r2SCANh run on MgAl2O4 spinel (Fd-3m) finished: clamped-ion dielectric permittivity ε(∞) = 2.84; vs experiment: electronic permittivity = 3 (square of refractive index)
GGA-PBE run on Dy3Ga5O12 (Ia-3d) finished: clamped-ion dielectric permittivity ε(∞) = 4.19
r2SCAN+D3 run on alpha-dibismuth trimolybdenum dodecaoxide (remark: D3 may have made this false) finished: clamped-ion dielectric permittivity ε(∞) = 5.17
DFT-LDA run on wolframite-type MgWO4 (P2/c) finished: clamped-ion dielectric permittivity ε(∞) = 4.47